Simulation summary

Crystal & Space group & System & Functional & Remark & Result \\
\hline
hydroxylated monoclinic ZrO2(-111), with 4.5 bridging OH per nm² & - & N atom (in C11H24HfN3; bonded to 2 C and Hf; N-C 1.44 to 1.45 Å, N-Hf 2.04 Å) of reacted HfCp(NMe2)3 (turned into C11H24HfN3 (with H from the slab, on O)), coverage 0.75 per nm² & r2SCAN ΔSCF on r2SCAN+rVV10 geometries & not checked against measurements; other products may be lower & nitrogen 1s binding energy relative to that of N bonded to 2 C and one Hf in cyclopentadienyl tris(dimethylamino)hafnium vapour -0.27 eV; N 1s core-level shift in the initial-state approximation, referenced to N bonded to 2 C and Hf in gaseous tris(dimethylamido)cyclopentadienylhafnium 0.63 eV; final-state term of ΔE_B(N 1s) relative to N bonded to 2 C and Hf in gaseous Hf(C5H5)(NMe2)3 -0.90 eV \\
LuAg4 & I4/m & r2SCAN structure & r2SCAN + Boltzmann transport with a constant mean free path & this method missed its lab check; a component's sign depends on the scattering that is assumed & 295 K ordinary Hall coeff. (low field, B along a, − for electrons, + for holes) 3.15 ×10⁻¹⁰ m³/C; ordinary Hall coefficient R_0 in the low-field limit (T = 295 K, H ∥ c, negative for electrons) 0.163 ×10⁻¹⁰ m³/C; orientation-averaged normal Hall coefficient at 295 K (low field, negative for n-type conduction) 2.15 ×10⁻¹⁰ m³/C \\
bare (110) face of tungsten & - & inhibitor layer of HCOOH (bound by HCOOH → CHO2* + ½ H2), 1.48 nm² cell, 0.7 molecules per nm² & r2SCAN+rVV10 & - & work function 4.60 eV \\
InGaZnO4 (amorphous, low density, 4.75 g/cm³) & - & O atom (bonded to 2 Ga and 1 Zn at 1.85 to 1.93 Å), defect-free, quenched sample 1 & HSE06 on r2SCAN geometries & such values missed their lab check; a learned potential made the glass & oxygen-17 quadrupolar coupling C_Q 4.66 MHz \\
bare (110) face of molybdenum & - & MoCl5 adsorbed on a full inhibitor layer of aniline (bound by aniline → C6H6N* + ½ H2; 2.6 per nm²), 1.54 nm² cell & transition-state theory on optB88-vdW//r2SCAN+rVV10 & not checked against measurements; each molecule is taken to wait as the bound ion; the adsorbed precursor is ionized, so this holds only at about one per cell; with estimated vibrations & k_B T² d ln k_des/dT for molecular desorption at 400 °C 1.95 eV; base-10 logarithm of the rate constant for desorption of the intact molecule in s⁻¹ at 250 °C -2.0; base-10 logarithm of the rate constant for desorption of the intact molecule in s⁻¹ at 400 °C 2.3; base-10 logarithm of the rate constant for desorption of the intact molecule in s⁻¹ at 550 °C 4.9 \\
gaseous CrCl3 & - & name: chromium trichloride & binary-encounter-Bethe (BEB) theory on Hartree-Fock orbitals with an ωB97M-V threshold & not checked against measurements; its ionization threshold is unsure; Hartree-Fock's electronic state may differ from DFT's & total electron-impact ionization cross section at 100 eV 11.3 Å²; total electron-impact ionization cross section at 200 eV 9.04 Å²; total electron-impact ionization cross section at 500 eV 5.36 Å²; total electron-impact ionization cross section at 1000 eV 3.26 Å² \\
amorphous oxide of In and Ga in the atomic ratio 1:1 & - & O atom (bonded to 3 In and 1 Ga; 3.10 Å from the defect) at an O vacancy holding one H (charge +1; as H on metal; the missing O was bonded to 2 In and 2 Ga; nearest metals In at 2.2 Å, Ga at 2.4 Å, Ga at 2.4 Å, In at 2.8 Å and Ga at 3.4 Å) & LAK on r2SCAN geometries & such values missed their lab check; a learned potential made the glass & oxygen-17 quadrupolar coupling C_Q -2.72 MHz \\
non-crystalline In–Ga–Zn oxide with [In]:[Ga]:[Zn] = 5:1:6 & - & O atom (bonded to 2 In, 1 Ga and 1 Zn; 3.26 Å from the defect) at an O vacancy (charge +2; the missing O was bonded to 1 In and 3 Zn; nearest metals Zn at 2.0 Å, In at 2.3 Å, Zn at 2.4 Å, Zn at 2.5 Å and In at 3.6 Å) & LAK on r2SCAN geometries & such values missed their lab check; a learned potential made the glass & oxygen-17 quadrupolar coupling C_Q 2.18 MHz \\